Computed values

Calculations on the (10-10) surface of Li4BaBi2 [R-3m] (5.6 Å film) with HSE12 (remark: doubtful: the cells may differ in a second way, such as a distortion that only some of them made, so their differences needn't come from the stated change) yield a computed Eg of 1.09 eV.
In experiments on bulk BiNbO4 (phase not stated), the band gap is 2.6 eV. With HSE, we obtain for BiNbO4 (010) [C2/c, #15] (5.6 Å thick film) a computed Eg of 4.14 eV.
With HSE, we obtain for V5Mo (100) [C2/m, #12] (11.0 Å thick film) a computed Eg of 0.00 eV.
With r²SCAN, we obtain for Ti4Nb2CN5 (100) [C2/m, #12] (13.6 Å thick film) a computed Eg of 0.00 eV.
Calculations on Mo3CoNi2Si3 [Imm2, #44] with r²SCAN yield a computed Eg of 0.00 eV.
With r²SCAN, we obtain for the (100) surface of CaNi2Cu4 [I4/mmm] (9.3 Å film) a computed Eg of 0.00 eV.
With BLYP, we obtain for LaNiAs2 [P4/nmm, #129] a computed Eg of 0.00 eV.
With GGA-PBEsol, we obtain for RbNa2TaSe4 (100) [I-42m, #121] (3.8 Å thick film) a computed Eg of 2.11 eV.
Calculations on ordered Cs0.25Rb0.25K0.5SrBi [I4mm, #107] with HSE yield a computed Eg of 1.12 eV.
Calculations on MoIr3Al2 (110) [P4/mmm, #123] (4.1 Å thick film) with HSE yield a computed Eg of 0.00 eV.
With HSE, we obtain for the (11-20) surface of Hf3ZrCN2 [R3m] (6.4 Å film) a computed Eg of 0.00 eV.
With r²SCAN, we obtain for TiTa5W6 (001) [Immm, #71] (20.3 Å thick film) a computed Eg of 0.00 eV.
With PBEsol+DMFT, we obtain for the (11-20) surface of Co2Ni2InSb [P-6m2] (4.2 Å film) (remark: not the ground state) a computed Eg of 0.00 eV.
With HSE, we obtain for BaPtZnIn (11-20) [R3m, #160] (6.7 Å thick film) a computed Eg of 0.00 eV.
Experimentally, bulk BaSnO3 (perovskite, Pm-3m) has a band gap of 3.1 eV. With HSE12, we obtain for the (11-20) surface of BaSnO3 [R-3] (11.4 Å film) a computed Eg of 4.61 eV.
With GGA-PBEsol, we obtain for MnIr3Al2 (10-10) [P-3m1, #164] (11.0 Å thick film) a computed Eg of 0.00 eV.